formula  system  method  remark  log10 of the prefactor of the reaction from the adsorbed state in s⁻¹ (250 °C)  log10 of the rate constant of the reaction from the adsorbed state in s⁻¹ (250 °C)
bare Ru(0001)  reaction Hf(MeCp)2Me2 → Hf(MeCp)Me2* + MeCp* (Hf(MeCp)2Me2 = dimethylbis(methylcyclopentadienyl)hafnium) at a full inhibitor layer of aniline (bound by aniline → C6H6N* + ½ H2; 1.9 per nm²), less one molecule per cell,, 1.57 nm² cell, gas at 10 Pa  transition-state theory on r2SCAN+rVV10  not checked against measurements; from a constrained structure, not a true saddle; other bonds change too; with estimated vibrations  13.1  9.8